A Zn atom (bonded to 4 O; 2.85 Å from the defect) at interstitial H (charge +1; as a hydroxyl; nearest metals Zn at 2.4 Å, Zn at 2.4 Å, Zn at 2.6 Å, Ga at 2.8 Å and Zn at 2.8 Å) in amorphous mixed oxide of indium, gallium and zinc in the atomic proportions 1:3:6 was studied in LAK on r²SCAN geometries (remark: such values missed their lab check; a learned potential made the glass; includes a lasting rearrangement of the glass; the sign means little, as η is near 1), where its ⁶⁷Zn quadrupolar coupling constant C_Q equals -30.4 MHz.